calcium difluoride (space group Fm3̄m, cubic), under biaxial strain of -3% in the (110) plane
functional: MACE-MPA-0 (machine-learned potential)
energy relative to the unstrained structure: 10.34 meV per atom
direction-averaged in-plane stress σip (positive for tension): -4.183 GPa

Hf2Sn3S6Se4 (space group P3m1), at 2 GPa
functional: SCAN+rVV10
hole effective mass (harmonic mean over directions): 0.338 m_e

TaSeS (space group P3̄m1, trigonal)
functional: DFT-LDA
electronic DOS in a window of about ±0.4 eV centered on the Fermi energy: 0.500 states/eV per atom

Cd3Zn2Te5 (space group Cm), +1.6% biaxial strain in the (100) plane, other dimensions held
functional: r2SCAN meta-GGA
direction-averaged in-plane stress σip (positive for tension): 1.489 GPa

SnGe5Se12 (space group C2), +2% uniaxial strain along [100], other dimensions held
functional: r2SCAN meta-GGA
average nearest-neighbour interatomic distance: 2.381 Å
shortest bond length from Sn to its first coordination sphere: 2.552 Å
longest center-to-vertex distance in the Sn coordination polyhedron: 2.563 Å

Ti₄Mn₃Fe (space group P4/mmm, tetragonal), ε_biax = +3% in the (100) plane, all other strains zero
functional: r2SCAN meta-GGA
electronic DOS in a window of about ±0.2 eV centered on the Fermi energy: 1.043 states/eV per atom
direction-averaged in-plane stress σip (positive for tension): 12.23 GPa

Mg₂Cd₆S₅Se₃ (space group P3m1, trigonal), keeping the Mg₂Zn₆S₅Se₃ lattice
functional: r²SCANh
calculated minimum direct band gap: 2.233 eV

LiHg₂TlS₄ (space group I4̄2m, tetragonal)
functional: SG4
calculated minimum direct band gap: 0.499 eV

Cr₂VNb₂N₅ (space group P1̄, triclinic), atomic ordering with C2/m symmetry
functional: r2SCAN meta-GGA
a: 3.019 Å
cell length b: 5.201 Å
lattice parameter c: 6.794 Å
ρ: 7.008 g/cm3
average nearest-neighbour interatomic distance: 2.085 Å

Pt7Pd (space group Fm-3m), +2.25% biaxial strain in the (001) plane
functional: r2SCAN meta-GGA
electronic DOS in a window of about ±0.2 eV centered on the Fermi energy: 1.835 states/eV per atom
energy relative to the unstrained structure: 9.064 meV per atom

Co₄In₃Sn₃ (space group P2/c, monoclinic)
functional: r2SCAN meta-GGA
ρ: 8.979 g/cm3
average nearest-neighbour interatomic distance: 2.585 Å
a: 5.263 Å
cell length b: 8.722 Å
lattice parameter c: 7.543 Å
conventional-cell β: 90.06 degrees

TaV₂Ti₂Si₁₀ (space group I4/mmm, tetragonal)
functional: MACE-MPA-0 (machine-learned potential)
remark: without LO-TO splitting
maximum zone-center phonon frequency (no LO-TO splitting): 384 cm⁻¹

C₈H₆I₂N₂ (space group Pca2₁, orthorhombic)
functional: PET-MAD-S 1.6+D3(BJ) (machine-learned potential)
bulk elastic modulus: 9 GPa

Au₂Mg (space group P6₃/mmc, hexagonal), keeping the Au₂Al lattice
functional: sX-LDA
electronic DOS in a window of about ±0.2 eV centered on the Fermi energy: 0.246 states/eV per atom

Zr₃TiO₈ (space group Pmm2, orthorhombic)
functional: HSE06 hybrid DFT
calculated bandgap: 4.24 eV

RbNaMnH6 (space group F-43m)
functional: DFT (PBEsol)
atomic volume: 14.0 A^3/atom